First-principles data

* a-Zn–Si–Ge–O (23.5 at.% Zn, 12.3 at.% Si, 5.3 at.% Ge and 58.8 at.% O): r²SCAN+rVV10 (remark: a learned potential made the glass) specific heat capacity in the harmonic approximation at 500 K 0.665 J g⁻¹ K⁻¹, specific heat capacity in the harmonic approximation at 600 K 0.694 J g⁻¹ K⁻¹
* NiTi amorphous alloy (atomic ratio Ni:Ti = 65:35): DFT (r2SCAN) (remark: a learned potential made the glass; some cells are partly ordered) specific heat capacity in the harmonic approximation at 100 K 0.255 J g⁻¹ K⁻¹, specific heat capacity in the harmonic approximation at 150 K 0.341 J g⁻¹ K⁻¹, specific heat capacity in the harmonic approximation at 200 K 0.384 J g⁻¹ K⁻¹, specific heat capacity in the harmonic approximation at 250 K 0.407 J g⁻¹ K⁻¹, specific heat capacity in the harmonic approximation at room temperature 0.420 J g⁻¹ K⁻¹, specific heat capacity in the harmonic approximation at 400 K 0.435 J g⁻¹ K⁻¹